[r²SCAN+U] ordered W0.5Mo0.5O3 [Pc, No. 7] (remark: without LO-TO splitting): highest zone-center phonon frequency = 1050 cm⁻¹
[r2SCAN] CrB-type YSi: density = 4.47 g/cm³, energy above competing phases = -77 meV/atom, cohesive energy = 5.29 eV/atom, states at Fermi level = 0.48 per eV per atom [experiment: density 4.54 g/cm³ (BCr type)]